Simulation summary

We ran HISS on VLa₂MgO₆ in R3̄, no. 148 and found that its calculated energy gap between occupied and unoccupied states is 4.090 eV and its highest spin magnetic moment among all atomic sites is 0.847 μ_B.